First-principles data

With HSE06, we obtain for an As atom (bonded to 1 H at 1.52 Å, 1 Ga at 2.45 Å and 2 In at 2.60 to 2.61 Å; bonded to the added H; 9.4 Å into the In0.5Ga0.5As from the other interface) at As on Ga's site with added H (charge +1; 8.8 Å into the In0.5Ga0.5As from the interface) in a stack of overlayer of Al<sub>2</sub>O<sub>3</sub> on (001)-oriented In<sub>0.5</sub>Ga<sub>0.5</sub>As terminated by arsenic atoms (remark: one small model of the interface; the alloy is an ordered stand-in) an As IAO charge (ground state) of -0.13 e.